Formula	Space group	Theory	States at the Fermi level [per eV per atom]
tetragonal Ag3 Ga1 Ge4 Sr2	P4̄m2	r²SCAN	0.30
monoclinic Ba5 Br5 In1	C2/m	r²SCAN+rVV10	0.21
rhombohedral Pt2 Y4 Zn1	R3̄m	r²SCAN	0.54
Co5Ni4Rh	P1	r²SCAN	0.93
DyOsB2	Pnma	r²SCAN	0.37
hexagonal Au6 Y1 Zn6	P6/mmm	r²SCAN	0.24
orthorhombic La2 Te3 Y1	Immm	r²SCAN+rVV10	0.65
Ca3La2Sb3O14	C2/m	r²SCAN	0.29
V12NiPt3	Pmmm	r²SCAN	1.06
rhombohedral Co3 Mg2 Sn1	R3̄m	r²SCAN	0.35
YNi2Si3	I4/mmm	r²SCAN	0.47
monoclinic Pr1 Ru1 Si2	P2₁/m	r²SCAN	0.39
hexagonal As1 C1 Ta2	P6₃/mmc	r²SCAN	0.28
Ni6GaTe2	I4mm	r²SCAN	0.52
orthorhombic Fe1 Zr3	Immm	r²SCAN	0.85
tetragonal Ga1 Mg3 Rh4	P4/mmm	r²SCAN	0.38